DFT results

Crystal, Symmetry, Method, Remark, Result
Na₂Li₄PSb, "Pmm2, no. 25", mBJ, -, hole effective mass (harmonic mean over directions) 0.509 m0
AgZnVS₄, "I4̄, no. 82", PBEsol, doubtful: the gap is so narrow that the bands may be inverted, hole effective mass (harmonic mean over directions) 0.881 m0
CsAcSeTe, "R3m, no. 160", r2SCAN, -, hole effective mass (harmonic mean over directions) 0.624 m0
InGaTeS₂, "Cmc2₁, no. 36", HSE06+D3(BJ), -, hole effective mass (harmonic mean over directions) 0.487 m0; Hill shear modulus 24.08 GPa; Young's modulus E in the Hill approximation 60.61 GPa; highest zone-center phonon frequency of the computed cell 394.9 1/cm; InGaTe₃–InGaS₃ mixing energy (Cmc21 endmembers as reference) 4.881 meV atom⁻¹; VRH Poisson's ratio 0.259
InGa₃Al₂Sb₆, "Pmm2, no. 25", TASK, -, hole effective mass (harmonic mean over directions) 0.145 m0
NaGaSSe, "I2₁2₁2₁, no. 24", r2SCAN+SOC, -, hole effective mass (harmonic mean over directions) 0.591 m0
ordered MgSe₀.₅Te₀.₅, "P4/mmm, no. 123", r2SCAN, doubtful, hole effective mass (harmonic mean over directions) 0.379 m0
Cd₂Zn₂SeTe₃, "P3m1, no. 156", r2SCAN, -, hole effective mass (harmonic mean over directions) 0.249 m0
CaGa₂O₄ (calcium gallate), "Fd3̄m, no. 227", PBEsol, -, hole effective mass (harmonic mean over directions) 3.445 m0; Hill shear modulus 40.83 GPa; Young's modulus E in the Hill approximation 112.7 GPa; elastic constant C11 178.6 GPa; elastic constant C12 146.8 GPa; elastic constant C44 75.25 GPa
BAlPSb, "R3m, no. 160", PBEsol+D3+SOC, -, hole effective mass (harmonic mean over directions) 0.238 m0
HfRuIrAl, "F4̄3m, no. 216", mTASK, doubtful: the gap is so narrow that the bands may be inverted, hole effective mass (harmonic mean over directions) 0.089 m0
NaBiSe₂, "R3m, no. 160", PBEsol, -, hole effective mass (harmonic mean over directions) 0.725 m0; Hill shear modulus 17.02 GPa; Young's modulus E in the Hill approximation 44.37 GPa; elastic constant C11 70.94 GPa; elastic constant C12 25.01 GPa
Na₂ZnSnS₄, "I4̄2m, no. 121", N12-SX, doubtful, hole effective mass (harmonic mean over directions) 1.731 m0
BeAg₂SiS₄, "I4̄, no. 82", r2SCAN, -, hole effective mass (harmonic mean over directions) 0.944 m0
Mg₄S₃O₅, "R3, no. 146", r2SCAN, -, hole effective mass (harmonic mean over directions) 1.972 m0; highest zone-center phonon frequency of the computed cell 768.5 1/cm; MgO₂–MgS₂ mixing energy (Pa3̄ endmembers as reference) 45.82 meV atom⁻¹
Ca₂Mg₂Se₃S, "Amm2, no. 38", r2SCAN, -, hole effective mass (harmonic mean over directions) 0.459 m0; highest zone-center phonon frequency of the computed cell 355.8 1/cm
SrZrF₆ (strontium hexafluorozirconate), "Fm3̄m, no. 225", r2SCAN, doubtful, hole effective mass (harmonic mean over directions) 6.125 m0
Cd₃Zn₃S₄Se₂, "P3m1, no. 156", PBEsol, -, hole effective mass (harmonic mean over directions) 0.318 m0; Hill shear modulus 22.05 GPa; Young's modulus E in the Hill approximation 59.33 GPa; elastic constant C11 92.41 GPa; elastic constant C12 50.09 GPa
CaGe₂Br₆, "R3̄m, no. 166", rVV10, doubtful, hole effective mass (harmonic mean over directions) 2.254 m0
YIn₂GaN₄, "P3m1, no. 156", PBEsol, -, hole effective mass (harmonic mean over directions) 0.541 m0; Hill shear modulus 42.83 GPa; Young's modulus E in the Hill approximation 116.2 GPa; elastic constant C11 206.4 GPa; elastic constant C12 97.36 GPa
SrCP2, R-3m, r2SCAN, -, hole effective mass (harmonic mean over directions) 0.300 m0
SrVNO₂, "P4mm, no. 99", HSE06, doubtful, hole effective mass (harmonic mean over directions) 1.336 m0
CsRb₂MgI₅, "Immm, no. 71", r2SCAN, doubtful, hole effective mass (harmonic mean over directions) 1.477 m0
Cd₃MgSTe₃, "R3m, no. 160", LDA, -, hole effective mass (harmonic mean over directions) 0.164 m0
Zn₂GeSiP₄, "I4̄2m, no. 121", TM, -, hole effective mass (harmonic mean over directions) 0.249 m0
Rb₃K₃Hg₃Te₂Se, "Imm2, no. 44", r2SCAN, doubtful, hole effective mass (harmonic mean over directions) 0.700 m0
Ge₃Sn₂SeTe₄, "I4mm, no. 107", HSE06, doubtful: the gap is so narrow that the bands may be inverted, hole effective mass (harmonic mean over directions) 0.113 m0
Sr₂CAs₂BrI, "Cm, no. 8", r2SCAN, -, hole effective mass (harmonic mean over directions) 0.546 m0
CdHgSb4S8, C2/m, BEEF-vdW, -, hole effective mass (harmonic mean over directions) 0.711 m0
CsRbKIrBr6, F-43m, AM05, -, hole effective mass (harmonic mean over directions) 2.600 m0; highest zone-center phonon frequency of the computed cell 223.5 1/cm
Cs2La2ZnCdTe6, Amm2, r2SCAN, -, hole effective mass (harmonic mean over directions) 0.528 m0; highest zone-center phonon frequency of the computed cell 183.9 1/cm; CsLaCdTe₃–CsLaZnTe₃ mixing energy (Cmcm endmembers as reference) 0.564 meV atom⁻¹
Sr₂CaSe₃, "P3̄m1, no. 164", HLE17, -, hole effective mass (harmonic mean over directions) 0.555 m0